{"compound": "S diffusion along the Σ7 (21-30)[0001] symmetric tilt grain boundary in hcp Ru", "method": "RPBE", "remark": "the same calculation in r2SCAN missed its lab check", "migration barrier of the pair of substitutional S and a vacancy on Ru sites (along [0001]) [eV]": 1.66, "migration barrier of the pair of substitutional S and a vacancy on Ru sites (along [4-510]) [eV]": 2.67, "migration barrier of the S interstitial or interstitialcy (along [0001]) [eV]": 1.00}